DFT results

crystal; space group; method; heat of formation [eV atom⁻¹]
Sc₃Se₂; R3̄m; DFT (r2SCAN); -1.4
C₁₀H₈N₆; P2₁/c; r²SCAN+rVV10; 0.1
C₁₄H₁₆Cl₂GaNP₂S₂; P1̄; r²SCAN+rVV10; -0.2
K₃NpPu₃Se₈; R3̄m; r²SCAN+rVV10; -1.8
Au₃La₈NRh₃; R3̄m; DFT (r2SCAN); -0.8
F₇GaLi₄; F4̄3m; DFT (r2SCAN); -3.1
Ag₄Br₂ClI; I4̄2m; r²SCAN+rVV10; -0.4
Al₂CoFePt₂Ti₂; P4̄m2; DFT (r2SCAN); -0.8